Computed values

Calculations on WRhPt(100) (No. 44) (t_film = 4.1 Å) with HSE06 yield a calculated electronic band gap of 0.00 eV.
Calculations on AgCuZn2(11-20) (No. 166) (t_film = 5.5 Å) with r2SCAN yield an E_vac − E_F of 4.29 eV.
With HSE06+D3(BJ), we obtain for V_S^0 (site 4 of 4) in TaMoS4 (No. 160) (vs. pure elements, 24 atoms/cell) (remark: doubtful: it includes the strain energy of another functional's geometry) a ΔE_f of 4.11 eV.
With HSE06+D3(BJ), we obtain for HfTiSnS6 (R3) (remark: doubtful: it includes the strain energy of another functional's geometry) a formation energy from the elements of -1.26 eV atom⁻¹.
Calculations on Au_Pt in BaSrPt (No. 216) (on 1 of 8 sublattice sites) with HSE06 (remark: doubtful) yield a total spin magnetic moment of the cell of 0.500 μB and a highest spin moment of any atom of 0.021 μB.
With r2SCAN+D3(BJ), we obtain for In2Al2SSe3 (Pm) a formation energy from the elements of -0.80 eV atom⁻¹.
Calculations on ScNiCuSn (No. 216) with r2SCAN (remark: doubtful) yield a RI at 589 nm of 2.929.
With mBEEF, we obtain for HfMoSi4 (No. 123) (remark: doubtful: it includes the strain energy of another functional's geometry) a formation energy from the elements of -0.30 eV atom⁻¹.
With r2SCAN+D4, we obtain for the (10-10) surface of MgAl2B6 (P6/mmm) (18.2 Å film) (remark: doubtful: it includes the strain energy of another functional's geometry) a surface energy of 3.04 J m⁻².
With HSEsol, we obtain for Rb2MnSe2 (No. 72) (remark: not the ground state) a calculated max. energy gap near E_F of 2.418 eV, a calculated E_LUMO − E_HOMO of 2.418 eV and a highest spin moment of any atom of 4.519 μB.
With HSE06+D3(BJ), we obtain for SbAs3 (No. 43) (remark: doubtful: it includes the strain energy of another functional's geometry) a formation energy from the elements of 0.04 eV atom⁻¹.
Calculations on V_O^0 in LaGaOSe2 (No. 29) (vs. pure elements, 40 atoms/cell) with r2SCAN+D3(BJ) yield a ΔE_f of 5.91 eV.
With r2SCAN, we obtain for V_Ca^0 (13-fold site) in Ca9In4N (No. 2) (cell size N_atoms = 28) a DOS within ~0.4 eV of E_F of 0.607 states/eV per atom.
With PBEsol, we obtain for MgZn2S3(100) (No. 119) (t_film = 3.8 Å) a surface energy of 0.46 J m⁻².
Calculations on Pd_Hg in Cu2HgSnTe4 (No. 121) (on 1 of 4 sublattice sites) with SevenNet-l3i5 (machine-learned potential) yield a ΔE_sub of -0.06 eV.
Calculations on ScMnGe(001) (No. 129) (t_film = 20.2 Å) with optB86b-vdW yield an E_vac − E_F of 3.42 eV.
Calculations on Y_i^0 in YAgS2 (No. 62) (vs. pure elements, 32 atoms/cell) with PET-OMAD-S (machine-learned potential) yield a ΔE_f of -0.98 eV.
With MACE-MPA-0 (machine-learned potential), we obtain for Rb4Al3InBi4H4 (No. 156) a bulk modulus of 20 GPa.
With PET-OMAD-S (machine-learned potential), we obtain for the (010) surface of InGa2P2Sb (Cm) (8.2 Å film) a surface energy of 0.63 J m⁻².
Calculations on the (100) surface of ZrGaSe (P4/nmm) (9.1 Å film) with HSE06 yield a calculated electronic band gap of 0.00 eV.
With HSE06, we obtain for Mg substituting for Ir in Cr3Ir (Pm-3n) (25% Mg) a DOS within ~0.4 eV of E_F of 0.654 states/eV per atom.
With r2SCAN, we obtain for a film, in (10-10) orientation, of CoAuSn4 (film thickness ~8 Å, {211}-oriented with respect to the parent cubic axes, Bi in place of the outermost Sn) (remark: doubtful: a label or description may not fit the structure that was computed) an E_vac − E_F of 4.28 eV.
With HSE03, we obtain for Ag_Rh in Ir4Rh (No. 12) (on 1 of 6 sublattice sites) a DOS within ~0.4 eV of E_F of 0.818 states/eV per atom.
With HSE06, we obtain for IrIn2 (No. 225) a DOS within ~0.4 eV of E_F of 0.379 states/eV per atom.
With r2SCAN+SOC, we obtain for epsilon-Au3In(001) (t_film = 20.5 Å) an E_vac − E_F of 4.66 eV.
Calculations on Ge_Al (next to 6 Al, 1 Cu, 1 Pt and 4 W) in W4PtCuAl10 (No. 69) (on 1 of 20 sublattice sites) with r2SCAN yield a DOS within ~0.4 eV of E_F of 0.241 states/eV per atom.
Calculations on Ta5Cu(110) (No. 12) (t_film = 6.4 Å) with r2SCAN yield an E_vac − E_F of 4.06 eV.
With PBEsol, we obtain for Ca2Nb4IrPt3 (No. 38) (remark: doubtful: the cell and its end members may not have kept one structure) a mixing energy relative to CaNb2Ir2 and CaNb2Pt2 in the I4/mmm structure of 20.73 meV per atom.
Calculations on TiMnFePt(110) (No. 216) (t_film = 6.4 Å) with PBEsol (remark: doubtful) yield a DOS within ~0.2 eV of E_F of 0.989 states/eV per atom, a spin polarization near the Fermi level of -10.01 % and a highest spin moment of any atom of 3.687 μB.
Calculations on H_O (site 2 of 3) in CaSeO3 (No. 14) (on 1 of 24 sublattice sites) with SOGGA yield a calculated max. energy gap near E_F of 2.129 eV and a calculated E_LUMO − E_HOMO of 0.593 eV.
Calculations on AmOCl(100) (No. 129) (t_film = 5.9 Å) with HSE06 yield a net magnetization of 2.00 μB/atom.
Calculations on Y4AlSe2(010) (No. 63) (t_film = 13.2 Å) with r2SCAN yield an E_vac − E_F of 2.98 eV.